DFT results

Mg8Pd2Pt (Immm) / r2SCAN / states at the Fermi level: 0.28 per eV per atom
C2GeInV4 (P-6m2) / r2SCAN (remark: metallic, and in good metals electrons carry most of the heat) / bulk over shear modulus: 1.63 / longitudinal sound speed: 6.91 km/s / transverse sound speed: 4.01 km/s / mean sound speed: 4.45 km/s / Debye temperature: 572 K / minimum lattice thermal conductivity: 1.5 W/(m K)